Simulation summary

| Formula | Case | Functional | Remark | ΔE_seg of the lowest-energy segregation site vs. the most stable bulk W site (negative = favourable) [eV] |
|---|---|---|---|---|
| B impurity at the bcc W Σ9 (221)[1-10] symmetric tilt GB | 1.11 solute atoms per nm² | r²SCAN | this method missed its lab check | -3.47 |